First-principles data

| formula | symmetry | system | theory | remark | result |
|---|---|---|---|---|---|
| CrMoO6 | - | sheet | r2SCAN+SOC | doubtful | electron affinity (EA) 7.57 eV |
| θ-alumina | - | -4.5% biaxial strain in the (001) plane, other dimensions held | rigid-ion Morse (force field) | - | E_strain 52.57 meV atom⁻¹; average in-plane stress (tensile positive) -21.72 GPa |
| CoRu3Si8 | Pm-3m | - | PBEsol | - | heat of formation -0.38 eV per atom |
| HfMoN2 | P3m1 | - | PET-OMat-S (machine-learned potential) | - | G_Hill 147.4 GPa; Young's modulus E in the Hill approximation 374.4 GPa; C11 404.6 GPa; C12 122.6 GPa; C13 231.2 GPa; C33 570.4 GPa |
| PdAu | R-3m | - | PBE | - | N(E) within ~0.2 eV of EF 0.652 states/eV per atom; average Fermi velocity 5.052 10⁵ m/s |
| Ca2N | R-3m | - | LAK | - | N(E) within ~0.2 eV of EF 0.259 states/eV per atom; average Fermi velocity 5.361 10⁵ m/s |
| Na2HCl | R-3m | +3% biaxial strain in the (0001) plane | PBEsol | - | lowest Γ-point phonon frequency excluding acoustic modes (imaginary reported as negative) 123.8 cm-1; relative permittivity εr (electronic contribution, averaged over directions) 2.839; isotropically averaged refractive index n(λ → ∞) 1.685; extraordinary minus ordinary refractive index -0.042 |
| Fe4CoNi3 | I4/mmm | +3% uniaxial strain along [001] | MEAM (force field) | - | volume 11.6 Å³ per atom |